Calculations on the cerium yttrium aluminum oxide CeYAl2O6 (space group Imm2) with r2SCAN+U yield a magnetic moment per atom of 0.10 μB per atom.
Calculations on the scandium iron indium germanide Sc3FeIn3Ge2 (space group P-62m) with DFT-r2SCAN yield a mean Bader basin volume V_Bader of Sc of 12.5 Å³, a mean Bader basin volume V_Bader of Fe of 17.7 Å³, a mean Bader basin volume V_Bader of In of 22.3 Å³ and a mean Bader basin volume V_Bader of Ge of 27.3 Å³.